Simulation summary

Task: estimate the rVV10 result for O in P42/mnm (at 4.5 GPa).
Answer: largest spin moment on one atom 0.810 μB